First-principles data

| Formula | Method | Remark | Segregation energy from the same defect in bulk TaN (negative if bound) [eV] |
|---|---|---|---|
| migration of Ta vacancies along the (11-22) twin boundary in TaN with the WC structure | RPBE | not checked against measurements; the defect probably lies lower away from the boundary | -1.26 |